compound, symmetry, case, functional, energy in RPBE above the mixture of its competing phases [meV per atom]
MgPtSi, "Pnma, no. 62", compare: mixture, RPBE against the same mixture relaxed again, 7
Nb3Cr3C, Fd-3m, compare: mixture, RPBE against the same mixture relaxed again, 19
FeCuAl, P4/nmm, compare: mixture, RPBE against the same mixture relaxed again, 15
La₃Ni₄Si₄, "Immm, no. 71", compare: mixture, RPBE against the same mixture relaxed again, -3
Hf₃Si, "P4₂/n, no. 86", compare: mixture, RPBE against the same mixture relaxed again, 31
SrAu₂Ga, "Pnma, no. 62", compare: mixture, RPBE against the same mixture relaxed again, 30
monoclinic Y₄Al₂O₉, -, compare: mixture, RPBE against the same mixture relaxed again, -27
epsilon-Hf₃N₂, -, compare: mixture, RPBE against the same mixture relaxed again, -23